Simulation summary

* Al2GaFe3 in P4/mmm, #123: r2SCAN (remark: doubtful: the average over energy may be far from the value at the Fermi level itself, and can even change the other way) spin polarisation near the Fermi level -17.05 %
* AlFe2Hf in Immm, #71: MACE-MPA-0 (machine-learned potential) bulk modulus 162 GPa
* Sb2AsSe2 in C2/m, #12: HSE06+D3 calculated band gap 0.32 eV
* MoLi2OF5 in Cm, #8, neutral point defect Cu_i, supercell size: 27 atoms: revM11 calculated gap between filled and empty levels 6.719 eV, net spin moment of the cell 4 μB, largest spin moment on one atom 1.741 μB
* RbK3Cd2Sn2 in Pm: HSE06 calculated widest gap near the Fermi level 0.337 eV, calculated gap between filled and empty levels 0.337 eV
* La3Ag3Zn8 in C2/m, neutral La vacancy (site 2 of 2), 28-atom cell: r2SCAN mean outward shift of the defect site's first shell of neighbours -0.087 Å, largest shift of a host atom 0.277 Å
* AuCuNi3Sn2 in Cm, (010) surface, 5.9 Å film: HSE06 work function 4.49 eV
* beta-H2CoO2, 2D slab, 2L: LDA net moment 0.60 μB per atom